Calculated properties

An In atom (bonded to 5 O at 2.05 to 2.21 Å; 5.7 Å from the defect's centre; 3.4 Å into the amorphous InGaZnO4 from the interface) at an O vacancy with added H (charge +3; 0.6 Å into the amorphous InGaZnO4 from the interface) in a stack of bilayer model 2 of a-SiO₂ on top of a-InGaZnO₄ was studied in PBEsol ΔSCF on HSE06 geometries (remark: atoms' shifts narrowly missed their lab check; one small model of the interface; includes a wider rearrangement of the stack; atoms move off their sites; the passivant doesn't stay bonded at the defect), where its In 3d BE shift vs. the same atom without the defect equals 0.65 eV, its initial-state part of the defect-induced In 3d BE shift (same atom, with vs. without the defect) equals 0.75 eV and its final-state component of the In 3d CLS vs. the same atom in the defect-free cell equals -0.10 eV. An In atom (with a share of the trapped electrons; neighbours O at 2.14, 2.19 and 2.22 Å; nearest metal In at 2.86 Å; 1.79 Å from the defect) at an O vacancy (charge 0; the missing O was bonded to 3 In and 1 Zn; nearest metals In at 1.8 Å, In at 2.0 Å, Zn at 2.5 Å, In at 2.7 Å and In at 3.5 Å) in a-InZnO (In:Zn = 1:3) was studied in r2SCAN ΔSCF (remark: not checked against measurements; a learned potential made the glass; it may ionize in a larger cell), where its In 3d core-level shift (CLS) from the mean In binding energy in the pristine film equals -0.49 eV. Within LAK ΔSCF on r2SCAN geometries, an In atom (neighbours O at 2.08, 2.12, 2.25 and 2.27 Å; H at 1.75 Å; nearest metal Ga at 3.28 Å; 1.75 Å from the defect) at an O vacancy with one H 2.9 Å away (charge -1; as H on metal; the missing O was bonded to 1 In and 2 Ga; the metals nearest to the vacant site are Ga at 1.4 Å, Ga at 1.6 Å, In at 2.2 Å, Ga at 2.8 Å and Ga at 3.5 Å) in amorphous multicomponent oxide with In, Ga and Zn cations in a mole ratio of 2:3:1 (remark: not checked against measurements; a learned potential made the glass; metals trap two of the electrons, and in HSE06 such forms are almost never as stable as charge +1; without the cell's charged background, about 0.2 eV higher per unit of positive charge) is found to have an In 3d core-level shift (CLS) from the mean In binding energy in the pristine film of -0.09 eV. An In atom (neighbours O at 2.07, 2.07, 2.08, 2.09 and 2.18 Å; nearest metal Zn at 3.22 Å; 2.63 Å from the defect) at interstitial H (charge +1; as a hydroxyl; nearest metals Zn at 2.4 Å, In at 2.6 Å, In at 2.7 Å, In at 2.7 Å and Zn at 3.0 Å) in a-InZnO (In:Zn = 2:1) was studied in LAK ΔSCF on r2SCAN geometries (remark: not checked against measurements; a learned potential made the glass; includes a lasting rearrangement of the glass; without the cell's charged background, about 0.2 eV higher per unit of positive charge), where its In 3d core-level shift (CLS) from the mean In binding energy in the pristine film equals -0.15 eV.